With RPBE ΔSCF on r²SCAN+rVV10 geometries, we obtain for a Ni atom (bonded to 4 C, and to Si and 2 Ni of the surface) of intact adsorbed Ni(CO)4 on bare NiSi(010), in the setting Pnma, whose b is the shortest axis (coverage 0.89 per nm²) (remark: its lab check passed, but had no case like this; the thin slab distorts; the surface is metastable, as it has a lower form; partly dissociated, with a bond stretched by over 18%; its calibration, in a metal, may not carry over; at best metastable, as a reacted form is lower; less sure for a transition metal in a compound) a Ni 2p3/2 core-level binding energy (CLBE, Fermi-level reference, aligned to one measured peak) of 854.04 eV.